Computed values

r²SCAN+rVV10 predicts that a-Ge₄₉Sb₁₅S₃₆ (at.%) (remark: a learned potential made the glass; this method failed its lab check; its conductivities tend to be low) has a thermal conductivity at 100 K from Allen-Feldman theory of 0.191 W/m·K, a thermal conductivity at 150 K from Allen-Feldman theory of 0.209 W/m·K, a thermal conductivity at 200 K from Allen-Feldman theory of 0.217 W/m·K, a thermal conductivity at 250 K from Allen-Feldman theory of 0.221 W/m·K, a thermal conductivity at 400 K from Allen-Feldman theory of 0.226 W/m·K and a thermal conductivity at 500 K from Allen-Feldman theory of 0.227 W/m·K.
r²SCAN+rVV10 gives amorphous Ge43Te38Se19 (remark: a learned potential made the glass; this method failed its lab check; its conductivities tend to be low) a thermal conductivity at 600 K from Allen-Feldman theory of 0.162 W/m·K.
r²SCAN+rVV10 gives a-Hf₀.₆₅Ba₀.₃₅O₀.₉₈₆N₀.₄₄₃ (remark: a learned potential made the glass; this method failed its lab check; its conductivities tend to be low) a thermal conductivity at 100 K from Allen-Feldman theory of 0.332 W/m·K, a thermal conductivity at 150 K from Allen-Feldman theory of 0.420 W/m·K, a thermal conductivity at 200 K from Allen-Feldman theory of 0.485 W/m·K, a thermal conductivity at 250 K from Allen-Feldman theory of 0.532 W/m·K, a thermal conductivity at 400 K from Allen-Feldman theory of 0.606 W/m·K and a thermal conductivity at 500 K from Allen-Feldman theory of 0.629 W/m·K.
r²SCAN+rVV10 gives a-Ge₂₀Sb₁₂Se₆₈ (at.%) (remark: a learned potential made the glass; this method failed its lab check; its conductivities tend to be low) a thermal conductivity at 100 K from Allen-Feldman theory of 0.126 W/m·K, a thermal conductivity at 150 K from Allen-Feldman theory of 0.134 W/m·K, a thermal conductivity at 200 K from Allen-Feldman theory of 0.138 W/m·K, a thermal conductivity at 250 K from Allen-Feldman theory of 0.140 W/m·K, a thermal conductivity at 400 K from Allen-Feldman theory of 0.142 W/m·K and a thermal conductivity at 500 K from Allen-Feldman theory of 0.142 W/m·K.
r²SCAN+rVV10 gives amorphous C65B29N6 at 2.743 g/cm³ (remark: a learned potential made the glass; this method failed its lab check; its conductivities tend to be low) a thermal conductivity at 600 K from Allen-Feldman theory of 2.96 W/m·K.
r²SCAN+rVV10 predicts that a-(TiO₂)₀.₈₉₅(Sc₂O₃)₀.₀₅₃(ZrO₂)₀.₀₅₃ (remark: a learned potential made the glass; this method failed its lab check; its conductivities tend to be low) has a thermal conductivity at 100 K from Allen-Feldman theory of 0.540 W/m·K, a thermal conductivity at 150 K from Allen-Feldman theory of 0.804 W/m·K, a thermal conductivity at 200 K from Allen-Feldman theory of 0.996 W/m·K, a thermal conductivity at 250 K from Allen-Feldman theory of 1.13 W/m·K, a thermal conductivity at 400 K from Allen-Feldman theory of 1.35 W/m·K and a thermal conductivity at 500 K from Allen-Feldman theory of 1.42 W/m·K.
r²SCAN+rVV10 predicts that a-Hf₀.₇₂Si₀.₂₈O₀.₈N₀.₈ (remark: a learned potential made the glass; this method failed its lab check; its conductivities tend to be low) has a thermal conductivity at 100 K from Allen-Feldman theory of 0.345 W/m·K, a thermal conductivity at 150 K from Allen-Feldman theory of 0.471 W/m·K, a thermal conductivity at 200 K from Allen-Feldman theory of 0.572 W/m·K, a thermal conductivity at 250 K from Allen-Feldman theory of 0.650 W/m·K, a thermal conductivity at 400 K from Allen-Feldman theory of 0.786 W/m·K and a thermal conductivity at 500 K from Allen-Feldman theory of 0.832 W/m·K.
r²SCAN+rVV10 gives a-ZnO–In₂O₃–SnO₂ (84.5 mol% ZnO, 7 mol% In₂O₃, 8.6 mol% SnO₂) (remark: a learned potential made the glass; this method failed its lab check; its conductivities tend to be low) a thermal conductivity at 100 K from Allen-Feldman theory of 0.477 W/m·K, a thermal conductivity at 150 K from Allen-Feldman theory of 0.612 W/m·K, a thermal conductivity at 200 K from Allen-Feldman theory of 0.701 W/m·K, a thermal conductivity at 250 K from Allen-Feldman theory of 0.762 W/m·K, a thermal conductivity at 400 K from Allen-Feldman theory of 0.851 W/m·K and a thermal conductivity at 500 K from Allen-Feldman theory of 0.877 W/m·K.
r²SCAN+rVV10 gives a-(BaO)₀.₄₃₆(Al₂O₃)₀.₂₁₂(HfO₂)₀.₃₅₂ (remark: a learned potential made the glass; this method failed its lab check; its conductivities tend to be low) a thermal conductivity at 100 K from Allen-Feldman theory of 0.296 W/m·K, a thermal conductivity at 150 K from Allen-Feldman theory of 0.388 W/m·K, a thermal conductivity at 200 K from Allen-Feldman theory of 0.456 W/m·K, a thermal conductivity at 250 K from Allen-Feldman theory of 0.504 W/m·K, a thermal conductivity at 400 K from Allen-Feldman theory of 0.584 W/m·K and a thermal conductivity at 500 K from Allen-Feldman theory of 0.610 W/m·K.
r²SCAN+rVV10 gives a-Hf₀.₅₅Sc₀.₂₅Al₀.₂O₀.₇₁N₀.₇₁ (remark: a learned potential made the glass; this method failed its lab check; its conductivities tend to be low) a thermal conductivity at 100 K from Allen-Feldman theory of 0.369 W/m·K, a thermal conductivity at 150 K from Allen-Feldman theory of 0.517 W/m·K, a thermal conductivity at 200 K from Allen-Feldman theory of 0.634 W/m·K, a thermal conductivity at 250 K from Allen-Feldman theory of 0.722 W/m·K, a thermal conductivity at 400 K from Allen-Feldman theory of 0.868 W/m·K and a thermal conductivity at 500 K from Allen-Feldman theory of 0.914 W/m·K.
r²SCAN+rVV10 predicts that a-Sn₁₃Se₈₇ (at.%) (remark: a learned potential made the glass; this method failed its lab check; its conductivities tend to be low) has a thermal conductivity at 100 K from Allen-Feldman theory of 0.119 W/m·K, a thermal conductivity at 150 K from Allen-Feldman theory of 0.125 W/m·K, a thermal conductivity at 200 K from Allen-Feldman theory of 0.127 W/m·K, a thermal conductivity at 250 K from Allen-Feldman theory of 0.128 W/m·K, a thermal conductivity at 400 K from Allen-Feldman theory of 0.130 W/m·K and a thermal conductivity at 500 K from Allen-Feldman theory of 0.130 W/m·K.
r²SCAN+rVV10 predicts that a-(ZrO₂)₀.₆(TiO₂)₀.₄ (remark: a learned potential made the glass; this method failed its lab check; its conductivities tend to be low) has a thermal conductivity at 600 K from Allen-Feldman theory of 1.25 W/m·K.
r²SCAN+rVV10 predicts that a-Si₄₁H₃₈N₂₁ (2.170 g/cc) (remark: a learned potential made the glass; this method failed its lab check; its conductivities tend to be low) has a thermal conductivity at 600 K from Allen-Feldman theory of 0.762 W/m·K.
r²SCAN+rVV10 gives a-Si₀.₇₄Y₀.₂₆O₀.₆₀₉N₀.₈₄₁ (remark: a learned potential made the glass; this method failed its lab check; its conductivities tend to be low) a thermal conductivity at 600 K from Allen-Feldman theory of 1.11 W/m·K.
r²SCAN+rVV10 predicts that a-(HfO₂)₀.₇₈₈(Sc₂O₃)₀.₂₁₂ (remark: a learned potential made the glass; this method failed its lab check; its conductivities tend to be low) has a thermal conductivity at 600 K from Allen-Feldman theory of 1.01 W/m·K.
r²SCAN+rVV10 predicts that a-N₃₀Si₇₀ (2.268 g/cc) (remark: a learned potential made the glass; this method failed its lab check; its conductivities tend to be low) has a thermal conductivity at 600 K from Allen-Feldman theory of 0.819 W/m·K.